Within r2SCAN+rVV10, a bilayer of WSiGeN4 (N-Ge-N-W-N-Si-N from the bottom) on MoSi2N4 in AbBcBbA AcCbCcA stacking (sites lettered from the bottom, anions in capitals, strained to a common lattice) (remark: not checked against measurements) is found to have a stacking energy relative to AbBcBbA BaAcAaB of 85.17 meV per unit cell, a d_int (distance between the layers' facing atomic planes) of 3.411 Å and an electrostatic potential offset between vacuum plateaus (top minus bottom) of 548.3 mV.

a bilayer of MoSiGeN4 (N-Si-N-Mo-N-Ge-N from the bottom) in AbBcBbA CbBaBbC stacking (sites lettered from the bottom, anions in capitals) was studied in DFT (LDA) (remark: not checked against measurements), where its stacking energy relative to AbBcBbA BaAcAaB equals 43.72 meV per unit cell, its d_int (distance between the layers' facing atomic planes) equals 3.103 Å, its electrostatic potential offset between vacuum plateaus (top minus bottom) equals -1020.8 mV, its interlayer shear frequency ω_S in the rigid-layer model equals 7.1 1/cm and its rigid-layer compressional mode frequency equals 21.9 1/cm.